Simulation summary

With r2SCAN on HSE06 geometries, we obtain for substitutional Hg on the Al site in wurtzite AlN (charge q = +1, electron spin 1, symmetry ≈ Cs) a total aluminum spin population of 0.02 electrons, a total mercury spin population of 0.18 electrons and a total nitrogen spin population of 1.80 electrons.

With DD-PBE0 on HSE06 geometries, we obtain for substitutional C on the O site paired with substitutional Zn on the Al site in corundum (Al₂O₃) (charge state 0, total spin 1/2, approximate point group C1) (remark: this charge is never the stable one) a total aluminum spin population of 0.07 electrons, a total carbon spin population of 0.70 electrons, a total oxygen spin population of 0.20 electrons and a total zinc spin population of 0.03 electrons.